First-principles data

We ran DFT (PBEsol) on a neutral Ta vacancy in SrTa2O6 in P4/mmm (36-atom cell, from the pure elements) and found that its formation energy is 14.85 eV.